Calculated properties

| Formula | Symmetry | Case | Method | Remark | Result |
|---|---|---|---|---|---|
| tetragonal Sc4HfNi5(110) | P4/mmm | slab thickness = 8.8 Å | PBEsol | - | surface formation energy 1.50 J/m^2 |
| Mg4ZrAg5 | P4/mmm | (110) surface, 4.5 Å film | HSE06 | - | calculated VBM–CBM gap 0.00 eV |
| TiNi2Al | P63/mmc | neutral Ni-on-Ti antisite, 32-atom cell, from the pure elements | mBEEF | doubtful: it includes the strain energy of another functional's geometry | energy of formation 2.06 eV |
| monoclinic Y2Co2Ga | C2/c | - | PBEsol | - | V/N 17.6 Å³/atom |
| orthorhombic InGaAl3P5(100) | Imm2 | slab thickness = 3.9 Å | r²SCAN | - | electron affinity 3.64 eV |
| rhombohedral MgSc2GeO6 | R3 | Y-for-Sc substitution (site 1 of 2), 1-in-14 replacement | vdW-DF-cx | doubtful: it includes the strain energy of another functional's geometry | substitutional energy 0.31 eV |
| In6NAs5 | Cm | neutral H interstitial, 36-atom cell, from the pure elements | LDA | doubtful: it includes the strain energy of another functional's geometry | energy of formation -0.29 eV |
| tetragonal Ta2Co3Ni3Al4 | I4/mmm | - | LDA | doubtful: it includes the strain energy of another functional's geometry | heat of formation -0.53 eV/atom |
| Zr3NbN4 | R-3m | (11-20) surface, 8.0 Å film | optB88-vdW | - | workfunction 3.39 eV |
| YScPd2Ga2 | P-3m1 | (11-20) surface, 4.4 Å film | vdW-DF3-opt1 | doubtful: it includes the strain energy of another functional's geometry | surface formation energy 1.59 J/m^2 |
| tetragonal KHI2(100) | I4/mcm | slab thickness = 3.9 Å | vdW-DF3-opt1 | - | ionization energy 6.46 eV |
| Ge3Si6C | R3m | - | HSE06 | doubtful: it includes the strain energy of another functional's geometry | heat of formation 0.25 eV/atom |